Calculated properties

r2SCAN+rVV10 run on K₃Ta₂S₁₁(001) surface (#15), terminated by KS (out of KS₂), with S (out of KS₂), K, 2 S, KS, Ta₂S₂, 2 S, 4 S, 2 S, Ta₂S₂, KS, 2 S, K, KS₂, KS₂ and K beneath, from the bulk band edges finished: E_vac − E_CBM = 3.1 eV